First-principles data

| Formula | System | Theory | Remark | ¹⁷O quadrupole coupling C_Q (eQV_zz/h) [MHz] |
|---|---|---|---|---|
| underdense amorphous InGaZnO4 of density 5.53 g/cm³ | O atom (bonded to 1 In, 1 Ga and 2 Zn; 3.34 Å from the defect) at interstitial H (charge +1; as a hydroxyl; nearest metals In at 2.6 Å, In at 2.6 Å, Ga at 2.8 Å, Zn at 3.1 Å and In at 3.1 Å) | LAK on r²SCAN geometries | such values missed their lab check; a learned potential made the glass; includes a lasting rearrangement of the glass | 1.36 |